{"formula": "silicon (100) surface, 2×1 dimer reconstruction, with one hydrogen atom on each dimer atom", "case": "AsH3 adsorbed, 1.18 nm² supercell", "xc": "optB88-vdW//r²SCAN+rVV10", "remark": "not checked against measurements", "molecular adsorption energy (negative if bound) [eV]": -0.26}
{"formula": "F at the Σ9 (221)[1-10] symmetric tilt grain boundary in fcc Ir", "case": "one solute atom per 0.89 nm²", "xc": "DFT (r2SCAN)", "remark": "only its sign was checked against measurements", "Rice-Wang ΔW_sep per solute, no solute migration to a better surface site after cleavage (< 0 embrittling) [eV]": -1.94, "change in ideal work of separation per area, solute remaining where cleavage leaves it [J m-2]": -0.35}